Calculated properties

SrCo2GeP in No. 8 | MACE-MPA-0 (machine-learned potential) | transverse wave speed cT in a polycrystalline solid: 2.491 km s⁻¹ | Debye temperature derived from elastic moduli: 319.2 K
KHgTe in No. 12 | PBEsol | transverse wave speed cT in a polycrystalline solid: 1.078 km s⁻¹ | Debye temperature derived from elastic moduli: 110.6 K